rhombohedral InSBr (space group R3m) by HSE06+D3 -> E_f -0.8 eV per atom
Ti3Sn2C2 (space group R-3m) by r2SCAN -> E_f -0.6 eV per atom
orthorhombic ZnCu2GeSe2S2 (space group Pmn2_1) by r2SCAN -> E_f -0.5 eV per atom
Sr2CaMg4Be2N6 (space group Cm) by HSEsol -> E_f -0.8 eV per atom
trigonal lithium silver telluride Li4Ag9Te2 (space group P-3) by r2SCAN -> E_f -0.3 eV per atom
monoclinic bismuth rhodium telluride BiRh2Te3 (space group Pc) by r2SCAN -> E_f -0.4 eV per atom
Cs2MgS3 (space group C2/m) by r²SCAN+rVV10 -> E_f -1.3 eV per atom
In8As7P (space group F-43m) by r²SCAN+rVV10 -> E_f -0.4 eV per atom
triclinic Re8TlTe8Se8Cl31 (space group P1) by HSE06+D3 -> E_f -0.7 eV per atom
BaMn3Co8Ge3As2 (space group P4/mmm) by r2SCAN -> E_f -0.4 eV per atom
hexagonal lithium vanadium oxide LiVO2 (space group P6_3/mmc) by r2SCAN -> E_f -2.6 eV per atom
monoclinic N2H8CsAgZn4F12 (space group Pm) by r2SCAN -> E_f -1.8 eV per atom
trigonal lithium calcium titanium oxide Li2CaTiO4 (space group P3_121) by r2SCAN -> E_f -2.9 eV per atom
triclinic Bi15GdTe15Se16S (space group P1) by r²SCAN+rVV10 -> E_f -0.4 eV per atom
orthorhombic scandium vanadium oxide ScVO3 (space group Ibca) by r2SCAN -> E_f -3.2 eV per atom
orthorhombic indium aluminum oxide InAlO3 (space group Pnma) by LDA -> E_f -2.6 eV per atom
alpha-Mn3O4 by HSE06 -> E_f -2.0 eV per atom [experimental value: formation enthalpy -1387 kJ/mol (298 K)]
Sn16HTe16 (space group I4mm), no spin by r2SCAN -> E_f -0.2 eV per atom
tetragonal scandium nickel rhodium boride ScNiRh2B (space group P4/mmm) by r2SCAN -> E_f -0.7 eV per atom
monoclinic Cu2CaNa2Si2Se6 (space group C2) by r²SCAN+rVV10 -> E_f -0.9 eV per atom
rhombohedral Al18Mg5Na2O32F2 (space group R3m) by r2SCAN -> E_f -3.2 eV per atom
cubic Zr5Zn4 intermetallic (space group Im-3m) by r2SCAN -> E_f -0.2 eV per atom
orthorhombic Zr2IrAu2In intermetallic (space group Amm2) by LDA -> E_f -0.6 eV per atom
Sc2V3O6 (space group Pnma) by r²SCAN+U -> E_f -2.9 eV per atom